First-principles data

compound & symmetry & case & method & remark & effective mass of electrons [mₑ] & measured \\
\hline
rhombohedral Li$_2$TlAsI$_6$ & No. 148 & - & DFT-r2SCAN & doubtful & 0.55 & - \\
K2PdCd2Cl8 & C2/m & - & EV93 & doubtful & 3.72 & - \\
monoclinic CuBSSe & No. 9 & - & BEEF-vdW & - & 0.44 & - \\
rhombohedral HfSeH$_2$ & No. 166 & freestanding sheet, 1 monolayer & rVV10 & - & 0.94 & - \\
ZnAs2 & Pna21 & - & DFT-HSE06 & - & 0.43 & ZnAs2 (monoclinic, P21/c): electron mass = 0.35 m_e \\
Li4Hf3TiRh4Pb4 & P-43m & - & LAK & doubtful & 2.82 & - \\
orthorhombic RbAu$_2$AsS$_4$ & No. 23 & - & TPSS & doubtful & 0.70 & - \\
Mg2CdZnO4 & Cm & - & HISS & - & 0.33 & - \\
trigonal Ca$_2$SnTe$_3$ & No. 164 & - & MS1 & - & 0.25 & - \\
tetragonal Ag$_2$CuVTe$_4$ & No. 111 & - & DFT-PBEsol & doubtful & 1.58 & - \\
monoclinic Hf$_2$S$_3$Se & No. 6 & freestanding sheet, 3L & r2SCAN+D3(BJ) & - & 0.44 & - \\
monoclinic HgAl$_3$GaSb$_4$Te & No. 6 & - & DFT-PBEsol & - & 0.04 & - \\
orthorhombic RbLiH$_2$Cl$_4$ & No. 23 & - & AM05 & - & 0.48 & - \\
In2PbF4 & I4/mmm & - & DFT (LDA) & - & 0.26 & - \\
monoclinic Ag$_2$GeS$_3$ & No. 9 & - & HSEsol & - & 0.18 & - \\
monoclinic HfPt$_3$S$_8$ & No. 12 & - & TASK & doubtful: differences from other cells or methods may come from unequal k-meshes, smearings or other settings & 0.47 & - \\
monoclinic cesium hexachlorotantalate & No. 12 & - & DFT-r2SCAN & - & 1.75 & - \\
orthorhombic Ge$_2$STe & No. 26 & freestanding sheet, 4L & DFT (LDA) & doubtful & 0.18 & - \\
monoclinic LaY$_3$Lu$_4$O$_{12}$ & No. 6 & - & DFT-r2SCAN & doubtful & 2.63 & - \\
orthorhombic MgZn$_2$O$_3$ & No. 69 & - & DFT-PBEsol & doubtful: it relaxed to a cell whose proportions differ from the given one's by over 8% & 0.23 & - \\
monoclinic AsSBr & No. 11 & - & r2SCAN+D3(BJ) & doubtful & 0.39 & - \\
triclinic Sn$_2$Ge$_2$RuP$_4$ & No. 1 & - & DFT-PBEsol & - & 0.18 & - \\
triclinic Cd$_4$ZnSe$_4$S & No. 1 & - & DFT-PBEsol & - & 0.07 & - \\
rhombohedral strontium iodide & No. 166 & freestanding sheet, 2L & DFT (LDA) & - & 0.56 & - \\
monoclinic Cd$_2$Si$_2$As$_3$P & No. 5 & - & DFT (LDA) & - & 0.06 & - \\
monoclinic In$_5$Ga$_3$S$_8$ & No. 8 & - & rev-vdW-DF2 & - & 0.15 & - \\
monoclinic Hf$_2$ZrSnS$_8$ & No. 12 & freestanding sheet, 3L & DFT (LDA) & - & 0.34 & - \\
monoclinic MgAl$_2$Se$_3$S & No. 8 & - & DFT-r2SCAN & - & 0.25 & - \\
NaAg3ZrS4 & P-43m & - & DFT-r2SCAN & - & 0.35 & - \\
cubic Ca$_2$SiGeO$_6$ & No. 225 & - & DFT (LDA) & - & 0.33 & - \\
trigonal copper iodide & No. 164 & freestanding sheet, 3L & HSE06+D3 & - & 0.28 & - \\
triclinic Sn$_3$Ge$_3$Cl$_{16}$ & No. 1 & - & rVV10 & doubtful & 3.53 & - \\